Rb2NaCrI6 in No. 12 by HSE06 => computed band-gap energy 2.09 eV
K3Y2InS6 in No. 12 by HSE06 => computed band-gap energy 2.99 eV